TaNbC$_2$ in P$\bar{6}$m2, substitutional O impurity at the C site (next to 3 Nb and 2 Ta), 6.25% O by DFT-PBE → electronic DOS in a window of about ±0.4 eV centered on the Fermi energy 0.431 states/eV per atom
TaMoS$_3$Te in P3m1, substitutional P impurity at the S site (site 3 of 3), 1 in 12 by r2SCAN+D3(BJ) → electronic DOS in a window of about ±0.4 eV centered on the Fermi energy 0.353 states/eV per atom
Si$_2$GeSn in P3m1, substitutional Sb impurity at the Sn site, 1 in 9 by DFT-PBE → electronic DOS in a window of about ±0.4 eV centered on the Fermi energy 0.146 states/eV per atom
MoSi3C4 in P3m1 by DFT-r2SCAN (remark: doubtful: the average over energy may be far from the value at the Fermi level itself, and can even change the other way) → electronic DOS in a window of about ±0.4 eV centered on the Fermi energy 0.286 states/eV per atom
AlVRe2 in F-43m by DFT-PBEsol → electronic DOS in a window of about ±0.4 eV centered on the Fermi energy 0.894 states/eV per atom, maximum zone-centre vibrational frequency of the computational cell 349.4 cm⁻¹, mixing enthalpy with respect to Fm$\bar{3}$m AlRe$_3$ and Fm$\bar{3}$m AlV$_3$ -95.60 meV atom⁻¹
bcc indium, Hg at a substitutional site, 1 in 32 by DFT-PBE (remark: doubtful: the k-mesh, or the interpolation on it, may be too coarse) → electronic DOS in a window of about ±0.4 eV centered on the Fermi energy 0.531 states/eV per atom
SbAs$_4$ in C2/m, neutral interstitial As, 30-atom cell by DFT-PBEsol → electronic DOS in a window of about ±0.4 eV centered on the Fermi energy 0.247 states/eV per atom
ZrVTe$_3$S$_5$ in P1 by DFT-PBEsol → electronic DOS in a window of about ±0.4 eV centered on the Fermi energy 0.356 states/eV per atom
ScZrGa2Ge2 in Amm2, neutral Sc vacancy, 36-atom cell by DFT-r2SCAN → electronic DOS in a window of about ±0.4 eV centered on the Fermi energy 0.416 states/eV per atom
Si$_2$CGe in Pmm2, substitutional N impurity at the C site, 1 in 8 by DFT-r2SCAN → electronic DOS in a window of about ±0.4 eV centered on the Fermi energy 0.194 states/eV per atom
LaZnO$_2$ in P4/mmm by DFT-PBE → electronic DOS in a window of about ±0.4 eV centered on the Fermi energy 0.255 states/eV per atom
TiMoN$_2$ in P$\bar{6}$m2, substitutional Nb impurity at the Ti site, 11.1% Nb by DFT (LDA) → electronic DOS in a window of about ±0.4 eV centered on the Fermi energy 0.305 states/eV per atom
TiRuO$_4$ in Cmmm by DFT-r2SCAN → electronic DOS in a window of about ±0.4 eV centered on the Fermi energy 0.372 states/eV per atom, spin polarisation near the Fermi level -81.83 %, largest local magnetic moment (spin contribution) 1.151 Bohr magnetons
HfZrMo$_4$ in F$\bar{4}$3m, substitutional Cr impurity at the Mo site, 25% Cr by DFT-r2SCAN → electronic DOS in a window of about ±0.4 eV centered on the Fermi energy 0.609 states/eV per atom
Ga3AsSb2 in P3m1, S substituting for Sb (site 2 of 2), 1 in 8 by WC → electronic DOS in a window of about ±0.4 eV centered on the Fermi energy 0.117 states/eV per atom
Ti$_2$CN in P4/mmm, substitutional Si impurity at the C site, 1 in 8 by DFT-PBEsol → electronic DOS in a window of about ±0.4 eV centered on the Fermi energy 0.331 states/eV per atom